Relaxed structures from a DFT study of interstitial H in amorphous In-Hf-Zn oxide (In:Hf:Zn = 3:1:2)

They can include metastable forms and reference structures, such as a clean host or a free molecule. Learned potentials proposed many of the starting structures, and made any amorphous part.

A periodic cell (HHf10In30O85Zn20, charge +1), relaxed in r2SCAN:
146
Lattice="12.2729 0 0 0 12.2729 0 0 0 12.2729" pbc="T T T"
O 8.389 4.377 0.074
Hf 8.735 10.605 0.17
O 6.433 2.42 0.345
Zn 8.244 1.675 0.607
In 1.931 0.587 0.809
In 6.436 4.731 0.782
O 12.123 10.102 0.828
Zn 10.124 6.92 0.944
O 3.212 2.341 0.96
O 2.168 7.899 0.994
Zn 2.886 4.419 1.123
O 9.543 8.769 1.206
Zn 1.787 9.745 1.153
O 10.567 2.596 1.259
Zn 4.351 7.444 1.317
O 5.128 9.283 1.454
O 5.161 0.088 1.63
O 6.297 6.66 1.606
O 9.823 11.678 1.616
In 7.495 8.383 1.814
Zn 9.24 4.004 1.878
O 4.701 4.267 1.873
O 10.723 5.36 1.946
O 7.476 10.65 1.949
In 5.128 2.155 1.992
In 12.226 3.728 1.981
Zn 11.113 0.82 2.058
O 0.663 1.512 2.135
O 2.367 11.263 2.111
O 1.581 4.902 2.48
In 10.962 9.668 2.513
O 8.074 1.591 2.55
Hf 5.531 10.731 2.737
O 7.447 4.321 2.792
In 1.437 6.983 2.762
O 3.607 6.739 2.987
O 8.741 7.043 3.232
O 11.731 7.797 3.155
Hf 8.554 12.058 3.32
Zn 4.059 4.897 3.577
Zn 1.581 1.967 3.739
In 6.962 6.234 3.762
O 6.358 8.509 3.776
O 10.486 0.53 3.952
O 5.722 2.346 3.978
In 10.512 6.062 3.953
O 9.432 10.17 3.987
O 0.047 3.196 4.113
In 2.044 10.742 4.147
O 12.244 10.233 4.226
Hf 7.696 2.896 4.314
O 3.057 3.35 4.277
O 9.581 3.841 4.323
O 1.981 8.498 4.325
O 4.163 10.274 4.266
O 6.883 11.326 4.289
In 4.207 8.044 4.469
O 0.435 6.144 4.733
O 2.495 0.622 4.751
O 5.27 5.821 4.834
O 8.291 1.139 5.207
In 10.785 2.271 5.212
In 1.446 4.448 5.219
In 7.797 9.302 5.185
In 4.212 1.905 5.306
Hf 0.133 8.195 5.372
In 10.775 11.165 5.444
O 10.555 7.227 5.727
O 7.196 3.867 6.098
O 7.545 7.44 6.216
O 5.111 0.332 6.296
O 11.735 0.54 6.394
O 2.088 10.797 6.449
In 7.233 12.006 6.419
O 1.196 2.801 6.537
O 4.216 8.346 6.516
In 4.273 10.535 6.463
In 5.333 4.806 6.64
O 8.974 10.665 6.564
In 1.526 0.611 6.672
O 2.972 5.189 6.655
O 6.341 10.036 6.694
O 11.562 9.68 6.803
O 1.132 7.729 7.054
O 10.199 2.788 7.211
O 4.55 2.938 7.23
In 9.231 6.937 7.266
Zn 6.089 8.085 7.481
Zn 8.419 3.613 7.577
In 3.037 7.083 7.755
In 2.518 3.532 7.955
Zn 10.986 1.157 8.093
H 0.566 5.803 8.104
O 5.255 6.282 8.052
In 1.055 9.641 8.091
In 4.829 0.982 8.335
O 2.69 1.3 8.253
O 9.431 5.221 8.382
In 10.064 10.123 8.401
O 6.882 0.077 8.519
Zn 11.14 3.952 8.476
O 0.566 4.92 8.51
O 4.263 11.19 8.462
O 9.839 12.133 8.811
O 9.36 8.217 8.918
Zn 6.04 10.562 9.143
O 2.664 8.766 9.246
O 6.301 8.695 9.337
O 1.046 11.411 9.394
O 12.01 2.036 9.485
O 8.011 3.084 9.466
O 2.907 6.158 9.64
O 11.774 9.364 9.584
In 8.335 0.822 9.841
Zn 1.403 1.069 9.773
O 2.298 3.398 10.001
In 5.1 6.15 10.134
Zn 11.026 7.716 10.226
In 3.084 10.846 10.151
O 5.285 1.551 10.297
O 7.241 6.061 10.334
Zn 7.86 7.954 10.273
O 10.936 4.205 10.513
Hf 8.979 5.025 10.54
Zn 6.527 3.051 10.645
Hf 1.011 4.881 10.714
O 0.446 6.863 10.708
O 5.022 10.849 10.98
Hf 2.304 7.644 11.122
O 10.114 10.601 11.068
O 2.765 0.564 11.159
In 3.735 2.588 11.221
O 5.147 4.33 11.209
Hf 12.115 10.747 11.183
O 9.788 6.727 11.308
O 9.43 1.714 11.362
Hf 11.311 2.294 11.426
O 1.801 9.761 11.432
O 4.403 7.565 11.559
O 7.611 12.107 11.646
Zn 5.536 9.171 11.696
O 0.004 0.458 11.805
Zn 5.676 0.117 11.928
O 7.482 9.017 11.927
O 2.331 5.585 12.002
O 0.552 3.503 12.179

A periodic cell (HHf10In30O85Zn20, charge +1), relaxed in HSE06:
146
Lattice="12.2729 0 0 0 12.2729 0 0 0 12.2729" pbc="T T T"
O 8.373 4.394 0.079
Hf 8.747 10.592 0.187
O 6.426 2.406 0.344
Zn 8.228 1.642 0.606
In 1.915 0.598 0.809
In 6.428 4.72 0.785
O 12.109 10.079 0.825
O 3.22 2.334 0.941
Zn 10.118 6.911 0.893
O 2.187 7.897 1.005
Zn 2.881 4.415 1.116
Zn 1.771 9.744 1.148
O 9.537 8.752 1.231
O 10.572 2.61 1.259
Zn 4.351 7.458 1.321
O 5.154 9.279 1.455
O 5.167 0.078 1.641
O 6.309 6.652 1.608
O 9.829 11.675 1.634
In 7.487 8.383 1.824
Zn 9.233 4.004 1.895
O 4.698 4.258 1.869
In 5.123 2.145 1.977
In 12.217 3.744 1.979
O 10.707 5.378 1.959
O 7.486 10.643 1.959
Zn 11.107 0.841 2.077
O 0.666 1.539 2.135
O 2.326 11.275 2.108
O 1.567 4.916 2.447
In 10.962 9.668 2.517
O 8.077 1.576 2.554
Hf 5.545 10.722 2.747
O 7.43 4.312 2.797
In 1.459 6.984 2.771
O 3.62 6.748 3.01
O 11.749 7.813 3.165
O 8.714 7.053 3.277
Hf 8.559 12.051 3.336
Zn 4.073 4.895 3.578
Zn 1.582 1.999 3.741
In 6.941 6.218 3.731
O 6.349 8.511 3.785
In 10.515 6.129 3.929
O 10.48 0.539 3.972
O 5.7 2.329 3.957
O 9.442 10.168 3.997
O 0.043 3.22 4.118
In 2.047 10.758 4.143
O 12.251 10.245 4.224
Hf 7.683 2.876 4.314
O 3.049 3.372 4.297
O 9.558 3.791 4.307
O 1.99 8.52 4.313
O 4.159 10.283 4.266
O 6.887 11.306 4.293
In 4.208 8.064 4.475
O 0.481 6.163 4.718
O 2.491 0.641 4.75
O 5.291 5.8 4.841
O 8.257 1.118 5.205
In 10.79 2.283 5.207
In 1.443 4.459 5.239
In 7.788 9.31 5.189
In 4.21 1.908 5.299
Hf 0.158 8.203 5.365
In 10.784 11.166 5.443
O 10.594 7.194 5.739
O 7.181 3.841 6.106
O 5.103 0.339 6.298
O 7.573 7.484 6.251
O 11.745 0.538 6.392
O 2.095 10.812 6.444
In 7.225 12.002 6.426
O 1.197 2.812 6.538
O 4.22 8.348 6.516
In 4.27 10.541 6.468
In 5.335 4.802 6.647
O 8.978 10.673 6.557
In 1.528 0.619 6.658
O 2.962 5.192 6.678
O 6.331 10.054 6.692
O 11.573 9.686 6.797
O 1.154 7.752 7.051
O 10.204 2.781 7.201
O 4.538 2.939 7.213
In 9.252 6.94 7.261
Zn 6.098 8.088 7.495
Zn 8.419 3.602 7.576
In 3.042 7.089 7.754
In 2.522 3.523 7.947
Zn 10.982 1.15 8.089
H 0.564 5.798 8.114
O 5.253 6.271 8.057
In 1.059 9.649 8.094
O 2.681 1.3 8.239
In 4.819 0.981 8.325
O 9.419 5.224 8.368
In 10.073 10.12 8.378
O 6.886 0.094 8.518
Zn 11.128 3.951 8.478
O 0.554 4.921 8.52
O 4.255 11.198 8.464
O 9.841 12.117 8.817
O 9.381 8.221 8.898
Zn 6.031 10.575 9.141
O 2.659 8.777 9.246
O 6.328 8.716 9.339
O 1.057 11.399 9.401
O 12.006 2.021 9.495
O 8.009 3.082 9.477
O 2.913 6.179 9.634
O 11.771 9.377 9.576
In 8.345 0.798 9.849
Zn 1.401 1.056 9.768
O 2.317 3.41 9.989
In 5.094 6.132 10.136
Zn 11.039 7.71 10.201
In 3.081 10.845 10.155
O 5.265 1.552 10.278
O 7.231 6.057 10.32
Zn 7.875 7.945 10.268
O 10.904 4.183 10.502
Hf 8.955 5.005 10.526
Zn 6.515 3.034 10.645
Hf 1.026 4.885 10.71
O 0.454 6.861 10.716
O 5.009 10.838 10.981
Hf 2.315 7.645 11.12
O 10.12 10.595 11.088
O 2.754 0.561 11.167
In 3.728 2.575 11.208
O 5.147 4.324 11.213
Hf 12.116 10.744 11.185
O 9.782 6.718 11.272
O 9.425 1.7 11.364
Hf 11.302 2.295 11.428
O 1.802 9.759 11.434
O 4.412 7.56 11.55
Zn 5.556 9.16 11.681
O 7.616 12.092 11.651
O 0.003 0.455 11.816
Zn 5.678 0.089 11.938
O 7.498 9.008 11.939
O 2.349 5.586 11.984
O 0.536 3.522 12.168

A periodic cell (HHf10In30O85Zn20, charge +1), relaxed in r2SCAN:
146
Lattice="12.2729 0 0 0 12.2729 0 0 0 12.2729" pbc="T T T"
O 8.172 4.018 0.025
Hf 8.66 10.648 0.065
O 6.315 1.693 0.235
Zn 8.292 1.92 0.635
In 6.455 5.1 0.648
In 1.942 0.586 0.847
H 4.603 10.026 0.784
Zn 10.142 7.008 0.855
O 12.11 10.142 0.885
O 3.301 2.299 1.033
O 2.193 7.89 1.022
O 10.491 2.649 1.216
Zn 2.976 4.399 1.15
O 9.532 8.834 1.181
Zn 1.763 9.734 1.189
Zn 4.309 7.551 1.338
O 9.662 11.836 1.5
O 4.777 9.513 1.632
O 6.264 6.865 1.704
Zn 9.214 4.12 1.83
O 4.858 4.299 1.78
In 12.196 3.767 1.884
O 10.668 5.442 1.881
In 7.525 8.54 1.897
O 7.3 10.835 1.883
Zn 11.099 0.826 1.971
In 5.313 2.206 2.015
O 0.616 1.568 2.063
O 2.333 11.257 2.133
O 1.559 4.899 2.373
In 10.96 9.655 2.526
O 7.909 1.738 2.556
O 7.537 4.518 2.778
In 1.457 6.948 2.777
O 4.876 0.417 2.982
O 3.63 6.683 3.005
O 11.731 7.794 3.141
Hf 5.499 10.835 3.072
Hf 8.54 12.186 3.244
O 8.736 7.239 3.367
Zn 4.236 4.8 3.574
Zn 1.554 2.017 3.662
In 6.973 6.354 3.828
O 6.333 8.676 3.785
O 10.452 0.603 3.878
In 10.5 6.092 3.94
O 9.427 10.261 3.898
O 0.024 3.257 4.035
O 5.713 2.873 4.053
O 3.034 3.324 4.197
O 12.249 10.229 4.244
In 2.058 10.748 4.175
Hf 7.721 3.077 4.345
O 1.985 8.504 4.298
O 9.622 3.989 4.392
O 7.022 11.302 4.38
O 4.141 10.197 4.465
In 4.145 7.974 4.55
O 2.369 0.607 4.696
O 0.469 6.162 4.709
O 5.282 5.892 4.879
In 4.261 1.711 4.985
O 8.274 1.268 5.15
In 10.821 2.345 5.201
In 1.471 4.449 5.184
In 7.856 9.32 5.212
Hf 0.132 8.214 5.363
In 10.76 11.189 5.402
O 10.566 7.236 5.742
O 5.061 0.249 6.216
O 7.239 3.96 6.155
O 7.529 7.475 6.215
O 11.704 0.568 6.32
In 7.261 12.091 6.34
O 1.093 2.813 6.49
O 8.981 10.68 6.537
O 2.116 10.83 6.528
In 1.503 0.652 6.617
In 5.285 4.739 6.634
O 2.99 5.185 6.633
O 4.237 8.28 6.617
In 4.256 10.471 6.637
O 11.563 9.719 6.795
O 6.37 10.057 6.814
O 1.188 7.845 6.996
O 4.454 2.872 7.068
O 10.23 2.819 7.247
In 9.222 6.932 7.252
Zn 6.078 7.986 7.542
Zn 8.447 3.612 7.6
In 2.939 7.021 7.768
In 2.429 3.518 7.943
Zn 11 1.115 8.044
O 5.344 6.174 8.14
In 1.065 9.666 8.113
In 4.788 1.038 8.192
O 2.637 1.265 8.221
O 6.938 0.258 8.332
In 10.099 10.065 8.391
Zn 11.393 3.79 8.476
O 9.13 5.296 8.46
O 0.7 4.749 8.657
O 4.454 11.193 8.658
Zn 6.395 10.614 8.834
O 9.917 12.068 8.799
O 9.375 8.177 8.928
O 2.686 8.756 9.282
O 6.466 8.766 9.377
O 12.005 1.932 9.491
O 7.996 3.042 9.503
O 1.071 11.377 9.458
O 2.899 6.136 9.648
O 11.796 9.304 9.585
In 8.387 0.805 9.731
Zn 1.438 1.046 9.787
O 2.467 3.32 10.029
O 5.268 1.505 10.144
In 4.991 5.975 10.194
Zn 11.08 7.613 10.187
In 3.1 10.814 10.223
Zn 7.984 7.844 10.416
O 10.66 3.99 10.458
Hf 8.888 4.897 10.468
Hf 1.181 4.851 10.656
Zn 6.558 2.886 10.753
O 7.088 6.056 10.79
O 0.467 6.81 10.826
O 7.492 11.609 10.986
O 10.133 10.491 11.095
O 2.758 0.532 11.196
O 9.723 6.655 11.25
Hf 2.313 7.64 11.162
Zn 5.652 9.076 11.176
Hf 12.117 10.714 11.202
In 3.802 2.465 11.285
O 5.204 4.175 11.287
O 9.4 1.427 11.421
Hf 11.255 2.226 11.399
Zn 5.745 0.039 11.533
O 1.747 9.707 11.465
O 4.437 7.573 11.557
O 4.708 10.713 11.593
O 12.258 0.42 11.835
O 2.527 5.558 11.979
O 7.436 8.976 12.012
O 0.477 3.51 12.065

A periodic cell (HHf10In30O85Zn20, charge +1), relaxed in HSE06:
146
Lattice="12.2729 0 0 0 12.2729 0 0 0 12.2729" pbc="T T T"
O 8.187 4.062 0.056
Hf 8.686 10.616 0.084
O 6.307 1.767 0.243
Zn 8.281 1.942 0.63
In 6.441 5.017 0.72
Zn 10.168 6.964 0.816
H 4.605 10.016 0.756
In 1.928 0.595 0.851
O 12.081 10.097 0.863
O 3.258 2.321 1.002
O 2.186 7.885 1.024
Zn 2.948 4.398 1.129
O 10.514 2.652 1.222
O 9.559 8.782 1.191
Zn 1.733 9.726 1.184
Zn 4.313 7.544 1.318
O 9.695 11.8 1.514
O 4.778 9.485 1.587
O 6.275 6.831 1.679
O 4.817 4.27 1.823
In 12.203 3.769 1.895
Zn 9.222 4.09 1.926
O 10.673 5.433 1.909
In 7.566 8.48 1.885
O 7.374 10.729 1.903
Zn 11.107 0.841 1.979
In 5.222 2.167 2.009
O 0.633 1.598 2.082
O 2.218 11.267 2.143
O 1.551 4.919 2.365
O 4.925 0.229 2.543
In 10.962 9.647 2.529
O 7.994 1.721 2.564
O 7.469 4.482 2.796
In 1.463 6.958 2.783
O 3.635 6.73 3.017
Hf 5.538 10.774 3.02
O 11.743 7.803 3.163
Hf 8.567 12.156 3.242
O 8.719 7.182 3.363
Zn 4.17 4.864 3.567
Zn 1.552 2.039 3.698
In 6.944 6.341 3.812
O 6.346 8.63 3.784
O 10.466 0.581 3.888
In 10.502 6.118 3.933
O 9.443 10.239 3.92
O 5.699 2.641 4.034
O 0.016 3.268 4.068
O 3.025 3.393 4.244
In 2.059 10.77 4.173
Hf 7.679 3.025 4.336
O 9.59 3.942 4.323
O 1.985 8.521 4.296
O 12.252 10.234 4.251
O 4.138 10.217 4.441
O 7.018 11.324 4.368
In 4.132 8.013 4.555
O 2.424 0.651 4.718
O 0.493 6.175 4.709
O 5.282 5.865 4.882
O 8.299 1.259 5.174
In 4.191 1.874 5.196
In 10.781 2.332 5.175
In 1.444 4.469 5.233
In 7.836 9.342 5.219
Hf 0.142 8.223 5.36
In 10.766 11.185 5.412
O 10.586 7.205 5.746
O 7.201 3.927 6.145
O 5.052 0.299 6.237
O 7.551 7.514 6.245
O 11.715 0.57 6.319
In 7.253 12.108 6.336
O 1.16 2.81 6.49
O 8.976 10.687 6.532
O 2.114 10.846 6.511
In 1.501 0.651 6.622
O 4.236 8.299 6.61
In 4.248 10.505 6.604
In 5.289 4.781 6.663
O 2.986 5.196 6.669
O 11.565 9.722 6.798
O 6.348 10.092 6.778
O 1.202 7.865 6.995
O 4.469 2.912 7.133
O 10.235 2.826 7.215
In 9.238 6.936 7.251
Zn 6.077 7.998 7.543
Zn 8.443 3.611 7.588
In 2.943 7.043 7.775
Zn 10.989 1.132 8.037
In 2.417 3.538 7.971
In 1.069 9.671 8.115
In 4.783 1.017 8.231
O 2.642 1.272 8.216
O 5.333 6.196 8.154
O 6.941 0.24 8.348
O 9.173 5.284 8.435
In 10.107 10.078 8.383
Zn 11.343 3.817 8.502
O 4.424 11.186 8.637
O 0.687 4.736 8.665
Zn 6.364 10.613 8.79
O 9.9 12.075 8.782
O 9.395 8.189 8.904
O 2.679 8.767 9.282
O 6.477 8.793 9.363
O 12.003 1.922 9.499
O 7.982 3.042 9.501
O 1.088 11.369 9.458
O 2.909 6.152 9.644
O 11.798 9.322 9.576
In 8.388 0.782 9.758
Zn 1.435 1.034 9.786
O 2.485 3.341 10.037
O 5.261 1.506 10.159
In 4.998 5.981 10.208
Zn 11.092 7.616 10.164
In 3.105 10.815 10.232
Zn 7.993 7.842 10.383
O 10.644 3.98 10.451
Hf 8.865 4.895 10.463
Zn 6.544 2.899 10.749
Hf 1.188 4.867 10.653
O 7.106 6.05 10.691
O 0.478 6.818 10.819
O 10.137 10.499 11.082
O 7.518 11.659 11.088
O 2.754 0.533 11.207
O 9.739 6.642 11.222
Hf 2.32 7.647 11.159
Zn 5.68 9.081 11.177
Hf 12.119 10.715 11.202
In 3.799 2.461 11.278
O 5.205 4.197 11.315
O 9.401 1.464 11.415
Hf 11.256 2.242 11.403
O 4.444 7.581 11.539
O 1.755 9.715 11.466
Zn 5.756 0.055 11.606
O 4.725 10.717 11.567
O 12.262 0.422 11.853
O 2.535 5.577 11.969
O 7.467 8.949 12.001
O 0.467 3.545 12.064

A periodic cell (HHf10In30O85Zn20, charge +1), relaxed in r2SCAN:
146
Lattice="12.2729 0 0 0 12.2729 0 0 0 12.2729" pbc="T T T"
O 8.356 4.334 0.024
Hf 8.735 10.62 0.17
O 6.408 2.386 0.338
Zn 8.231 1.637 0.588
In 1.939 0.601 0.816
In 6.431 4.732 0.78
O 12.127 10.137 0.828
O 3.22 2.351 0.959
O 2.216 7.919 0.978
Zn 2.878 4.407 1.14
Zn 10.398 7.023 1.093
Zn 1.787 9.753 1.143
O 10.573 2.564 1.242
O 9.512 8.833 1.202
Zn 4.356 7.445 1.317
O 5.122 9.286 1.461
O 5.135 0.087 1.647
O 6.31 6.661 1.607
O 9.82 11.693 1.618
Zn 9.22 3.968 1.809
In 7.518 8.377 1.802
O 4.708 4.268 1.88
O 7.465 10.673 1.944
In 5.132 2.155 2.007
In 12.222 3.711 1.991
O 10.69 5.252 1.991
Zn 11.119 0.814 2.064
O 0.668 1.512 2.15
O 2.333 11.266 2.128
O 8.084 1.6 2.547
O 1.582 4.893 2.506
In 10.956 9.683 2.503
In 1.423 6.984 2.711
O 11.652 7.666 2.695
Hf 5.532 10.731 2.744
O 7.47 4.315 2.782
O 3.598 6.735 2.984
O 8.75 7.07 3.284
Hf 8.552 12.064 3.322
Zn 4.057 4.896 3.581
In 6.968 6.228 3.747
Zn 1.573 1.962 3.761
O 6.359 8.506 3.769
O 10.499 0.514 3.964
O 5.728 2.362 3.99
In 10.488 6.008 3.962
O 9.426 10.174 3.983
O 0.037 3.197 4.122
O 12.213 10.128 4.238
In 2.022 10.716 4.151
Hf 7.712 2.9 4.322
O 3.053 3.346 4.275
O 1.935 8.46 4.32
O 4.142 10.252 4.262
O 6.879 11.329 4.289
O 9.577 3.85 4.405
In 4.212 8.032 4.461
O 0.389 6.184 4.689
O 2.488 0.607 4.758
O 5.277 5.822 4.828
O 8.294 1.131 5.205
In 10.79 2.258 5.234
In 1.435 4.47 5.187
In 7.808 9.28 5.172
In 4.208 1.903 5.303
Hf 0.164 8.166 5.463
In 10.77 11.137 5.454
O 10.561 7.247 5.71
O 7.204 3.868 6.107
O 7.563 7.436 6.233
O 5.108 0.33 6.291
O 11.738 0.517 6.401
O 2.073 10.778 6.442
In 7.235 11.988 6.416
O 1.192 2.812 6.519
O 4.201 8.341 6.506
In 4.268 10.534 6.457
In 5.35 4.8 6.633
O 2.945 5.21 6.635
O 8.974 10.631 6.571
In 1.526 0.61 6.677
O 6.332 10.022 6.665
O 11.572 9.675 6.842
O 1.126 7.713 7.113
O 10.213 2.782 7.227
O 4.536 2.949 7.217
In 9.248 6.938 7.281
Zn 6.09 8.09 7.459
Zn 8.433 3.614 7.589
In 3.064 7.078 7.77
In 2.506 3.544 7.943
O 5.269 6.278 8.043
Zn 10.995 1.148 8.104
H 0.578 5.803 8.137
In 1.065 9.661 8.127
O 2.688 1.309 8.246
In 4.831 0.991 8.327
O 9.453 5.231 8.413
In 10.065 10.12 8.428
O 6.873 0.054 8.51
Zn 11.149 3.939 8.498
O 0.581 4.914 8.527
O 4.248 11.198 8.456
O 9.824 12.132 8.79
O 9.376 8.205 8.956
O 2.679 8.774 9.245
Zn 6.023 10.572 9.152
O 6.267 8.701 9.312
O 8.01 3.031 9.428
O 1.047 11.434 9.398
O 12.017 2.043 9.485
O 11.782 9.366 9.608
O 2.944 6.162 9.65
In 8.326 0.834 9.822
Zn 1.419 1.097 9.784
O 2.315 3.402 10.001
In 5.146 6.178 10.13
In 3.088 10.872 10.161
O 5.294 1.579 10.274
O 7.294 6.115 10.341
Zn 11.046 7.733 10.287
Zn 7.832 8.018 10.252
O 10.961 4.213 10.531
Zn 6.565 3.072 10.639
Hf 9.05 5.126 10.597
Hf 1.026 4.876 10.732
O 0.479 6.864 10.705
O 5.026 10.876 10.984
Hf 2.329 7.649 11.117
O 10.116 10.623 11.061
O 2.78 0.579 11.166
In 3.764 2.611 11.223
O 5.188 4.355 11.205
Hf 12.117 10.769 11.188
O 9.439 1.696 11.353
Hf 11.308 2.294 11.432
O 1.804 9.773 11.425
O 9.906 6.722 11.454
O 4.428 7.574 11.556
O 7.603 12.126 11.644
Zn 5.52 9.205 11.726
O 0.022 0.474 11.806
Zn 5.676 0.154 11.934
O 7.468 9.045 11.91
O 2.345 5.586 12.018
O 0.566 3.5 12.192

A periodic cell (HHf10In30O85Zn20, charge +1), relaxed in HSE06:
146
Lattice="12.2729 0 0 0 12.2729 0 0 0 12.2729" pbc="T T T"
O 8.331 4.334 0.027
Hf 8.746 10.611 0.186
O 6.391 2.344 0.326
Zn 8.221 1.618 0.588
In 1.927 0.608 0.817
In 6.421 4.729 0.78
O 12.11 10.104 0.822
O 3.228 2.344 0.939
O 2.227 7.912 0.985
Zn 2.875 4.404 1.131
Zn 10.381 7.021 1.087
Zn 1.769 9.748 1.137
O 10.579 2.578 1.243
O 9.5 8.823 1.231
Zn 4.352 7.458 1.319
O 5.152 9.28 1.465
O 6.317 6.655 1.607
O 9.828 11.69 1.637
O 5.133 0.079 1.666
Zn 9.216 3.977 1.819
In 7.501 8.382 1.806
O 4.707 4.259 1.872
In 5.128 2.147 1.994
In 12.218 3.724 1.988
O 10.688 5.262 2.005
O 7.472 10.676 1.952
Zn 11.114 0.835 2.083
O 0.673 1.536 2.148
O 2.29 11.272 2.126
O 1.571 4.907 2.475
In 10.954 9.678 2.511
O 8.09 1.592 2.551
In 1.433 6.985 2.717
O 11.659 7.673 2.73
O 7.455 4.306 2.782
Hf 5.546 10.726 2.754
O 3.607 6.745 3.004
O 8.74 7.054 3.296
Hf 8.556 12.06 3.335
Zn 4.073 4.898 3.579
In 6.959 6.216 3.717
Zn 1.577 1.991 3.76
O 6.364 8.505 3.777
O 10.493 0.527 3.984
O 5.71 2.351 3.971
In 10.496 6.041 3.954
O 9.433 10.174 3.995
O 0.035 3.218 4.126
In 2.025 10.724 4.149
O 12.215 10.141 4.237
Hf 7.702 2.887 4.321
O 3.048 3.369 4.29
O 1.937 8.476 4.306
O 4.139 10.252 4.261
O 6.883 11.315 4.292
O 9.562 3.822 4.396
In 4.215 8.046 4.465
O 0.417 6.188 4.687
O 2.488 0.625 4.755
O 5.303 5.805 4.831
O 8.261 1.118 5.203
In 10.796 2.272 5.23
In 1.435 4.477 5.206
In 7.801 9.294 5.18
In 4.208 1.909 5.294
Hf 0.176 8.17 5.45
In 10.777 11.141 5.455
O 10.587 7.217 5.724
O 7.195 3.849 6.114
O 5.097 0.337 6.29
O 7.592 7.48 6.265
O 11.749 0.516 6.398
O 2.081 10.792 6.434
In 7.225 11.987 6.42
O 1.198 2.821 6.518
O 4.205 8.341 6.503
In 4.265 10.538 6.462
In 5.357 4.8 6.636
O 8.978 10.646 6.568
In 1.529 0.618 6.66
O 2.935 5.214 6.655
O 6.322 10.04 6.659
O 11.578 9.681 6.834
O 1.144 7.735 7.099
O 10.22 2.777 7.218
O 4.526 2.954 7.194
In 9.265 6.941 7.283
Zn 6.099 8.097 7.471
Zn 8.433 3.602 7.593
In 3.066 7.085 7.765
In 2.512 3.537 7.935
O 5.272 6.267 8.047
Zn 10.993 1.141 8.099
H 0.576 5.795 8.143
In 1.065 9.664 8.125
O 2.679 1.309 8.23
In 4.82 0.99 8.312
O 9.44 5.234 8.41
In 10.074 10.116 8.41
O 6.876 0.072 8.505
Zn 11.138 3.936 8.505
O 0.57 4.911 8.534
O 4.241 11.206 8.457
O 9.832 12.116 8.803
O 9.392 8.209 8.944
O 2.672 8.784 9.241
Zn 6.016 10.592 9.156
O 6.291 8.728 9.312
O 8.009 3.014 9.434
O 1.057 11.42 9.402
O 12.013 2.028 9.495
O 2.956 6.184 9.64
O 11.78 9.376 9.6
In 8.337 0.818 9.825
Zn 1.416 1.081 9.775
O 2.334 3.416 9.987
In 5.141 6.163 10.132
O 5.269 1.592 10.242
Zn 7.839 8.015 10.249
In 3.085 10.872 10.163
O 7.287 6.115 10.335
Zn 11.054 7.727 10.276
O 10.934 4.193 10.526
Zn 6.554 3.058 10.637
Hf 9.035 5.116 10.595
Hf 1.037 4.876 10.727
O 0.487 6.86 10.707
O 5.012 10.877 10.99
Hf 2.339 7.649 11.111
O 10.122 10.61 11.081
O 2.767 0.577 11.173
In 3.756 2.598 11.21
O 5.192 4.351 11.213
Hf 12.118 10.762 11.19
O 9.439 1.681 11.357
Hf 11.303 2.291 11.437
O 9.902 6.711 11.442
O 1.808 9.77 11.425
O 4.436 7.574 11.547
O 7.611 12.107 11.637
Zn 5.535 9.203 11.716
O 0.021 0.466 11.819
Zn 5.685 0.14 11.948
O 7.481 9.041 11.921
O 2.364 5.584 11.996
O 0.555 3.514 12.182
